Simulation summary

We ran DFT-r2SCAN on the N_i[0] defect in Y9Al3N2 in #164 (28-atom supercell) and found that its largest shift of a host atom is 0.058 Å. When the Sc_i[0] defect in Sc3Cu in #71 (36-atom supercell) is calculated with DFT-r2SCAN, the largest shift of a host atom is 0.903 Å.